Within DFT-r2SCAN, N on O's site in a stack of monoclinic HfO2(001) between Ti3AlC(001) electrodes (1.7 Å from the electrode's outer plane at interface 1, at a site bonded to 2 Hf + 1 Ti, 7.5×10¹³ per cm²) (remark: one site in one model; the defect moves or rebonds away from this site; only its sign was checked against measurements) is found to have a Δφ_bn (positive if EWF rises) of 0.12 eV. Within LAK, oxygen vacancy defect in an amorphous Al2O3 capacitor with top and bottom Mo(110) electrodes (3.3 Å from the electrode's outer plane at interface 2, in the amorphous Al2O3, at a site bonded to 3 Al, 8.9×10¹³ per cm²) (remark: one site in one model; includes a wider rearrangement of the stack; another form of the defect shifts it differently; only its sign was checked against measurements) is found to have a Δφ_bn (positive if EWF rises) of -0.60 eV. an O vacancy in a stack of monoclinic HfO2(010) between W(110) electrodes (1.7 Å from the electrode's outer plane at interface 1, at a site bonded to 1 Hf + 2 W, 9.4×10¹³ per cm²) was studied in DFT-r2SCAN (remark: one site in one model; only its sign was checked against measurements), where its Δφ_bn (positive if EWF rises) equals 0.01 eV. substitutional N at the O site in orthorhombic Hf0.5Zr0.5O2 between TiN(111) electrodes with an excess of 5.6 O per nm² (1.3 Å from the electrode's outer plane at interface 2, at a site bonded to 3 Ti + 1 Zr, 6.3×10¹³ per cm²) was studied in DFT-HSE06 (remark: one site in one model; run without spin; only its sign was checked against measurements), where its Δφ_bn (positive if EWF rises) equals 0.08 eV. Within DFT-PBEsol, H interstitial in a TiN(001)/amorphous HfO2/TiN(001) stack (3.2 Å inside the electrode from interface 1, 8.6×10¹³ per cm²) (remark: one site in one model; only its sign was checked against measurements) is found to have a Δφ_bn (positive if EWF rises) of 0.00 eV. Within DFT-HSE06, the O site occupied by N in a stack of amorphous ZrO2 between two TiN(001) contacts (2.1 Å from the electrode's outer plane at interface 1, at a site bonded to 1 Ti + 3 Zr, 8.6×10¹³ per cm²) (remark: one site in one model; includes another atom's leaving its site; includes a wider rearrangement of the stack; another form of the defect shifts it differently; the oxide holds a little charge at the Fermi level; only its sign was checked against measurements) is found to have a Δφ_bn (positive if EWF rises) of -0.21 eV. Within DFT-r2SCAN, an O vacancy in an Mo(110)–a-SiO2–Mo(110) sandwich containing 1.8 surplus O atoms per nm² (3.6 Å from the electrode's outer plane at interface 1, in the amorphous SiO2, at a site bonded to 2 Si, 8.9×10¹³ per cm²) (remark: one site in one model; includes a wider rearrangement of the stack; only its sign was checked against measurements) is found to have a Δφ_bn (positive if EWF rises) of -0.06 eV. Within DFT-PBEsol, oxygen vacancy defect in an amorphous HfO2 capacitor with top and bottom Ru(0001) electrodes (2.2 Å from the electrode's outer plane at interface 1, at a site bonded to 3 Hf + 1 Ru, 10.5×10¹³ per cm²) (remark: one site in one model; includes a wider rearrangement of the stack; only its sign was checked against measurements) is found to have a Δφ_bn (positive if EWF rises) of -0.18 eV. Within DFT-r2SCAN, the H_O substitutional defect in an Ru(0001)/amorphous Al2O3/Ru(0001) metal-insulator-metal stack (1.1 Å from the electrode's outer plane at interface 1, at a site bonded to 2 Al + 1 Ru, 10.5×10¹³ per cm²) (remark: one site in one model; the defect moves or rebonds away from this site; only its sign was checked against measurements) is found to have a Δφ_bn (positive if EWF rises) of -0.51 eV. Within DFT-PBEsol, aluminum on tantalum's site in a stack of monoclinic HfO2(001) sandwiched between TaN(001) electrodes (in the electrode's outer plane at interface 1, at a site bonded to 4 N + 1 O, 7.5×10¹³ per cm²) (remark: one site in one model; includes a wider rearrangement of the stack; another form of the defect shifts it differently; only its sign was checked against measurements) is found to have a Δφ_bn (positive if EWF rises) of -0.10 eV. Within DFT-r2SCAN, V_O in a TiN(001)/a-Al2O3/TiN(001) stack (3.8 Å from the electrode's outer plane at interface 1, in the amorphous Al2O3, at a site bonded to 3 Al, 8.6×10¹³ per cm²) (remark: one site in one model; includes a wider rearrangement of the stack; another form of the defect shifts it differently; only its sign was checked against measurements) is found to have a Δφ_bn (positive if EWF rises) of 1.07 eV. O_i in a stack of amorphous SiO2 between Ru(0001) electrodes at 1.1 excess O per square nanometre (1.1 Å from the electrode's outer plane at interface 2, 10.5×10¹³ per cm²) was studied in LAK (remark: one site in one model; only its sign was checked against measurements), where its Δφ_bn (positive if EWF rises) equals 0.09 eV.